Crystal	Space group	Functional	Formation energy from the elements [eV/atom]	measured
TiMg₇Cu₁₆O₃₂	C2	r²SCAN+U	-1.3	-
ScWB4	Immm	r2SCAN	-0.7	-
Au₇Pd₅	C2/m	r²SCAN+rVV10	-0.1	-
Ta₅H₃	P1	r2SCAN	-0.2	-
rhombohedral Bi2Se3	R-3m	r²SCAN+D4	-0.4	formation enthalpy = -139.95 kJ/mol
Zr5Co2	C2/c	revTPSS	-0.2	-
Zr₁₅HfY₁₆O₅₆	R3̄m	r2SCAN	-3.8	-
Ag5SiO4	Pnnm	r2SCAN	-1.0	-
GaCo₄Nd	P6/mmm	r2SCAN	-0.2	-
VZr₃₆Ge₁₇N₁₈	P6̄m2	r2SCAN	-1.3	-
PtAs	P3̄m1	PBEsol	-0.3	-
InAgTi₄	Cmmm	r2SCAN	-0.1	-